Simulation summary

## Ba<sub>4</sub>CaO<sub>5</sub> in I4, No. 79
r2SCAN+rVV10 results
magnetization M: 0.00 μB per atom

## GaAl(BO3)2 in R-3
r²SCAN results
magnetization M: 0.00 μB per atom

## KSrBr<sub>3</sub> in R-3, No. 148
r2SCAN+rVV10 results
magnetization M: 0.00 μB per atom

## CaGe<sub>2</sub>P<sub>2</sub> in R-3m, No. 166
r2SCAN+rVV10 results
magnetization M: 0.00 μB per atom

## Rb<sub>2</sub>LiAlF<sub>6</sub> in I4/mmm, No. 139
r²SCAN results
magnetization M: 0.00 μB per atom

## NaSb in P2<sub>1</sub>/c, No. 14
r²SCAN results
magnetization M: 0.00 μB per atom

## MgCd(OH)<sub>4</sub> in P-3m1, No. 164
r2SCAN+rVV10 results
magnetization M: 0.00 μB per atom

## ferroelectric lithium metatantalate in R3c, No. 161
PBE0 results
magnetization M: 0.00 μB per atom

## ZrCl4 in P21/c
r2SCAN+D4 results
magnetization M: 0.00 μB per atom

## Sr2AlSbO6 in I4/mmm
r²SCAN results
magnetization M: 0.00 μB per atom

## CsDySiS<sub>4</sub> in P2<sub>1</sub>2<sub>1</sub>2<sub>1</sub>, No. 19
r²SCAN results
remark: 4f moments left out
magnetization M: 0.00 μB per atom

## h-BN-type ZnO in P63/mmc
r²SCAN results
magnetization M: 0.00 μB per atom
experiment: ZnO (P63mc): saturation moment per atom 0.0045 μB (298 K, defect-induced magnetism, 480 nm thick film, maximum versus thickness; bulk is diamagnetic, SQUID magnetometry)

## LiCaGe<sub>2</sub> in Pnma, No. 62
r²SCAN results
magnetization M: 0.00 μB per atom

## AcTe<sub>3</sub> in Cmcm, No. 63
r2SCAN+rVV10 results
magnetization M: 0.00 μB per atom

## Rb<sub>2</sub>AtI<sub>6</sub>Br in P1, No. 1
r2SCAN+rVV10 results
magnetization M: 0.00 μB per atom

## NaCd<sub>2</sub>AlO<sub>4</sub> in I-42m, No. 121
r²SCAN results
magnetization M: 0.00 μB per atom

## 211 MAX phase Ta<sub>2</sub>AlC
r²SCAN results
magnetization M: 0.00 μB per atom

## B<sub>2</sub>C<sub>2</sub>O<sub>7</sub> in R32, No. 155
r²SCAN results
magnetization M: 0.00 μB per atom

## La2Th in P63mc
r²SCAN results
magnetization M: 0.00 μB per atom

## cupric telluride in P-3m1, No. 164
r2SCAN+rVV10 results
magnetization M: 0.00 μB per atom

## RbAlSe2 in I-42d
r²SCAN results
magnetization M: 0.00 μB per atom

## YPt<sub>2</sub>Si in Pnma, No. 62
PBE results
magnetization M: 0.00 μB per atom

## Li<sub>4</sub>ZnO<sub>3</sub> in Imm2, No. 44
r²SCAN results
magnetization M: 0.00 μB per atom

## Mg<sub>2</sub>HfAl<sub>5</sub>B<sub>4</sub> in P-6m2, No. 187
r²SCAN results
magnetization M: 0.00 μB per atom

## Tl2SrS2 in R-3m
r²SCAN results
magnetization M: 0.00 μB per atom

## Ba<sub>2</sub>CaBr<sub>6</sub> in P-62m, No. 189
r²SCAN results
magnetization M: 0.00 μB per atom

## Lu<sub>4</sub>Ni<sub>2</sub>C<sub>4</sub>N in Pmm2, No. 25
r2SCAN+rVV10 results
magnetization M: 0.00 μB per atom

## CaNiAs in P-6m2
r²SCAN results
magnetization M: 0.00 μB per atom

## CsLi(N<sub>3</sub>)<sub>2</sub> in Cmcm, No. 63
r2SCAN+rVV10 results
magnetization M: 0.00 μB per atom

## zinc(II) sulfate in I-4, No. 82
r²SCAN results
magnetization M: 0.00 μB per atom

## AgIn3Se5 in C222
r2SCAN+rVV10 results
magnetization M: 0.00 μB per atom

## LiMnS<sub>2</sub> in Pmmn, No. 59
r²SCAN results
magnetization M: 0.00 μB per atom